{"formula": "titanium monosilicide", "sg": "Pnma", "case": "Si vacancy", "xc": "RPBE + transition-state theory with r2SCAN vibrations", "remark": "the same calculation in r2SCAN missed its lab check on diffusion in compounds", "log10 of the defect diffusion coefficient along the c axis in cm²/s at 300 °C": -24.0}
{"formula": "In-Ga-Zn oxide (amorphous, 2:1:2 metal atomic ratio)", "case": "O atom (bonded to 2 In and 2 Zn at 1.94 to 2.26 Å) (the higher in coupling of 2 such), defect-free quenched configuration #1", "xc": "r2SCAN", "remark": "such values missed their lab check; a learned potential made the glass", "NQCC C_Q for ¹⁷O [MHz]": 2.03, "asymmetry parameter of the nuclear quadrupole interaction": 0.89}
{"formula": "SnO2 (bulk)", "sg": "P42/mnm", "case": "etch reaction SnO2(s) + 4 HCOOH(g) → Sn(HCOO)4(g) + 2 H2O(g)", "xc": "rev-vdW-DF2//r2SCAN+rVV10", "remark": "only r2SCAN+rVV10 has a lab check's verdict", "overall energy of reaction per atom etched [eV]": 0.22}
{"formula": "B-doped wurtzite Al0.75Sc0.25N with B on 8.33% of cation sites", "case": "(0001) film, -1% biaxial strain, one Al32Sc12B4N48 SQS, single-domain", "xc": "PBEsol", "remark": "not checked against measurements", "C11 [GPa]": 292, "C12 [GPa]": 142, "C13 [GPa]": 121, "C33 [GPa]": 244, "C44 [GPa]": 87}
{"formula": "gas-phase dissociation CuH(acac) → CuH + acac", "case": "acac: acetylacetonato", "xc": "ωB97M-V//ωB97X-D3(BJ)", "remark": "not checked against measurements", "bond dissociation energy D_0 [eV]": 2.52}
{"formula": "Ag substituting for Cu at the (101)[010] symmetric tilt grain boundary in θ-CuAl2", "case": "4.34 solute atoms per nm²", "xc": "r2SCAN", "remark": "a lower structure of the clean boundary exists; the solute changed the boundary's structure", "shortest Ag–Al interatomic distance [Å]": 2.59, "shortest Ag–Cu interatomic distance [Å]": 2.61, "Bader partial charge on the Ag solute [e]": -1.50, "additional expansion perpendicular to the boundary plane vs. the clean boundary [Å]": 0.38}
{"formula": "isolated neutral Tc–Ag atom pair", "case": "state: lowest found, energy reference: free atoms", "xc": "scalar-relativistic Hartree-Fock", "remark": "not checked against measurements", "interaction energy ΔE_int at 2.4 Å [eV]": 0.357}
{"formula": "α-cristobalite SiO2 (101) with silanol number α_OH = 4.9 nm⁻² (single silanols)", "case": "O atom (in C6H14O3V; bonded to C and V; one of 2 alike) of the adsorbed product of the step O-H* + VO(OiPr)3 → O-VO(OiPr)2* + iPrOH, surface concentration Γ = 0.61 nm⁻²", "xc": "r2SCAN ΔSCF on r2SCAN+rVV10 geometries", "remark": "its lab check passed, but had no case like this; the product may have lower forms", "binding energy E_b of the oxygen 1s level with respect to the vacuum level of the surface without adsorbates (calibrated to one measured line) [eV]": 537.38, "O 1s chemical shift referenced to the substrate's own O 1s line [eV]": -0.59, "O 1s BE shift from the substrate line (initial-state part only) [eV]": 0.51, "O 1s final-state shift vs. the substrate line [eV]": -1.10}
{"formula": "Ru(Me-amd)2(CO)2 adsorbed on Ru(10-15) precovered with 5.9 CO per nm²", "case": "1.69 nm² cell, Me-amd: N,N'-dimethylacetamidinate", "xc": "RPBE//rev-vdW-DF2", "remark": "the same calculation in rev-vdW-DF2 missed its lab check on clean surfaces; an adsorbed state may be short-lived", "shift in adsorption energy vs. the clean surface (positive if weaker) [eV]": 2.54}
{"formula": "AlF2I adsorbed on Al/Rh-terminated RhAl(110)", "xc": "RPBE//rev-vdW-DF2", "remark": "the same calculation in rev-vdW-DF2 missed its lab check; a pose with a barely broken bond is lower; some starts fell apart, so it may be short-lived", "chemisorption or physisorption energy (negative if bound) [eV]": -1.26, "formation energy taking Al(s), HF(g), HI(g) and H2(g) as the reference states [eV]": -4.50}
{"formula": "baddeleyite-type hafnium oxide", "case": "Hf interstitial, charge -1, spin 1/2, about C1 symmetry, nucleus: Hf with 7 O at 2.08 to 2.32 Å and 1 Hf at 2.61 Å, 2.61 Å from the atom with the most spin", "xc": "PBEsol on HSE06 geometries", "Voronoi atomic spin population ρ [electrons]": 0.090}
{"formula": "sinoite (disilicon dinitride oxide)", "case": "complex formed by a N vacancy and a H interstitial, charge +1, spin 1/2, about C1 symmetry, nucleus: Si with 1 O at 1.66 Å and 3 N at 1.71 to 1.72 Å, 3.1 Å from the atom with the most spin", "xc": "r2SCAN on HSE06 geometries", "remark": "this charge is never the stable one; the isotropic part lacks core polarization", "²⁹Si isotropic hf coupling (A_xx + A_yy + A_zz)/3 [MHz]": -16.6, "²⁹Si anisotropic HFCC A_aniso (A∥ = A_iso + 2A_aniso) [MHz]": -1.47}
{"formula": "the gas-phase dissociation IrCp(CO)(PF3)⁺ → IrCp(CO) + PF3⁺", "xc": "ωB97M-V//ωB97X-D3(BJ)", "remark": "not checked against measurements; a ground state's spin is unsure", "dissociation energy D_0 [eV]": 6.95}
{"formula": "the reaction AlHI2* → AlHI* + I* on Mo(110)", "xc": "optB88-vdW//rev-vdW-DF2", "remark": "the same calculation in rev-vdW-DF2 missed its lab check; a bond is so stretched that an adsorbate may be little more than its pieces", "activation energy (E_a) relative to the adsorbed reactant state [eV]": 0.14}
{"formula": "diamond cubic silicon", "sg": "Fd-3m", "case": "complex formed by a Fe interstitial and a H interstitial, charge +1, spin 1, about Cs symmetry, nucleus: Fe with 9 Si at 2.30 to 2.83 Å, part of the defect and with the most spin", "xc": "HSE06", "Voronoi atomic spin population ρ [electrons]": 2.394, "net s-electron spin within the atom's projector augmented-wave sphere [electrons]": 0.014, "l = 1 component of the spin population in the atom's PAW sphere [electrons]": 0.009, "N_d↑ − N_d↓ in the atom's PAW sphere [electrons]": 2.352}
{"formula": "homogeneous gas reaction MoOCl3 + SiH4 → Mo(SiH3)(OH)Cl3 (addition route)", "xc": "CCSD(T)//ωB97X-D3(BJ)", "remark": "not checked against measurements", "enthalpy change of the reaction at 298 K [kJ mol⁻¹]": 68.8}
{"formula": "hexagonal gallium nitride", "case": "Se replacing N, charge state +1, free-carrier scattering neglected, defect concentration 1 × 10²⁰ cm⁻³", "xc": "HSE06 (partly with r2SCAN force constants) + T-matrix and Boltzmann transport", "remark": "the same calculation in r2SCAN missed its lab check on dopants that give free carriers; the defect's scattering is probably a little low", "average inverse phonon lifetime due to defects at 1 THz [ns⁻¹]": 0.071, "average inverse phonon lifetime due to defects at 1.5 THz [ns⁻¹]": 0.46, "average inverse phonon lifetime due to defects at 2 THz [ns⁻¹]": 2.1, "average inverse phonon lifetime due to defects at 3 THz [ns⁻¹]": 66, "average inverse phonon lifetime due to defects at 4 THz [ns⁻¹]": 82, "average inverse phonon lifetime due to defects at 6 THz [ns⁻¹]": 56}
{"formula": "RuO2I + I⁺ + 2e⁻ channel in the electron ionization of gas-phase RuO2I2", "xc": "CCSD(T)//ωB97X-D3(BJ)", "remark": "not checked against measurements; some of this molecule's thresholds have a large triples correction; includes a large, rough spin-orbit shift", "0 K thermochemical threshold energy [eV]": 11.83}
{"formula": "amorphous Ga-Zn mixed oxide with a molar Ga-to-Zn ratio of 1:1", "case": "O atom (neighbours Ga at 1.85 Å (which has 3 O), Ga at 1.89 Å (4 O), Zn at 1.93 Å (4 O); 3.13 Å from the defect) at an O vacancy (charge +1; the missing O was bonded to 2 Ga and 1 Zn; nearest metals Ga at 1.9 Å, Ga at 1.9 Å, Ga at 3.5 Å, Ga at 3.6 Å and Zn at 3.6 Å)", "xc": "HSE06 on r2SCAN geometries", "remark": "not checked against measurements; a learned potential made the glass; the structure isn't a minimum in HSE06; this form is never the stable one in HSE06", "isotropic ¹⁷O hyperfine constant a_iso [MHz]": -40.3, "smallest-magnitude principal value of the ¹⁷O hyperfine tensor [MHz]": -28.6, "intermediate-magnitude principal value of the ¹⁷O hyperfine tensor [MHz]": -28.8, "¹⁷O HFC tensor principal value of greatest magnitude [MHz]": -63.4}
{"formula": "beta-silicon nitride", "case": "Cr replacing Si, neutral defect with 2 unpaired electrons, concentration 1 × 10²⁰ cm⁻³, directionally averaged", "xc": "PBEsol (partly with r2SCAN force constants) + T-matrix and Boltzmann transport", "remark": "the same calculation in r2SCAN missed its lab check; leaves out scattering by the defect's spin or reorientation; this method makes the pure crystal's conductivity far too high", "lattice thermal conductivity at 300 K with a boundary scattering length of 20 nm [W/mK]": 17.4, "lattice thermal conductivity at 300 K with a boundary scattering length of 100 nm [W/mK]": 33.6, "lattice thermal conductivity at 300 K with a boundary scattering length of 1000 nm [W/mK]": 58.6}
{"formula": "aqueous H⁺ dissociation ([ZrF3(OH)(H2O)4] = [ZrF3(OH)2(H2O)]⁻ + 2 H2O + H⁺)", "xc": "ωB97M-V/SMD//B3LYP-D4 with no outer waters and a literature proton hydration energy", "remark": "this method missed its lab check; the method's mean absolute error on like measurements is 4.1 log units", "−log K_a at 25 °C": -0.4, "standard reaction free energy ΔG° at 25 °C [kJ mol⁻¹]": -2.1}
{"formula": "gaseous Ir(CO)2(NO)", "case": "name: dicarbonyl(nitrosyl)iridium", "xc": "CCSD(T)//ωB97X-D3(BJ)", "remark": "not checked against measurements", "vertical IP [eV]": 9.10, "adiabatic IE [eV]": 8.69, "vertical electron affinity EA_v [eV]": 1.82, "AEA [eV]": 2.10, "first VDE of the corresponding monoanion [eV]": 2.23}
{"formula": "unsupported 8-cation-layer ZrO2 (110) slab cleaved from the monoclinic P21/c phase", "case": "double-sided HF adsorption, 1 per side per 39 Å² cell", "xc": "r2SCAN+rVV10", "remark": "not checked against measurements; sensitive to the arrangement of H", "absolute value of the vacuum-level discontinuity across the film [eV]": 0.00, "ionization energy shift with respect to the bare film (referenced to the bulk band edge, average of both faces) [eV]": 1.57}
{"formula": "IGZO", "sg": "P2/m", "case": "complex formed by Al replacing Zn and N replacing O, Ga and Zn ordered in rows, charge +1, spin 1/2, on the O site with 2 Ga and 2 Zn at a mean 2.03 Å, about Cs symmetry, nucleus: Zn with 4 O at 1.93 to 2.03 Å, 2.55 Å from the atom with the most spin", "xc": "HSE06", "C_Q(⁶⁷Zn) [MHz]": 8.97, "nuclear quadrupole coupling asymmetry η": 0.46, "Voronoi atomic spin population ρ [electrons]": 0.015, "net s-electron spin within the atom's projector augmented-wave sphere [electrons]": -0.004, "l = 1 component of the spin population in the atom's PAW sphere [electrons]": -0.003, "N_d↑ − N_d↓ in the atom's PAW sphere [electrons]": 0.015}